{"formula": "HfO2", "sg": "Pca21", "case": "S migration by the vacancy mechanism, path: the lowest for long-range travel along one line, on O's site, paired with a vacancy of O, charge +2", "xc": "r2SCAN meta-GGA", "remark": "a rival form or path lies close; it may have changed its form; not checked against measurements", "activation energy for migration under +2% biaxial strain in the (001) plane [eV]": 1.184}
{"formula": "α-Al2O3", "sg": "R-3c", "case": "C migration by the vacancy mechanism, path: the lowest for long-range travel, on O's site, paired with a vacancy of O, charge -2", "xc": "r2SCAN meta-GGA", "remark": "a rival form or path lies close; it may have changed its form; not checked against measurements", "activation energy for migration under +2% biaxial strain in the (001) plane [eV]": 4.479}